Crystal & Method & Energy from the start [eV] \\
\hline
Si: the Si(001) surface with 1 B and 3 Ge added, and 1 Si removed, structure 3bf235 & PBEsol & -2.05 \\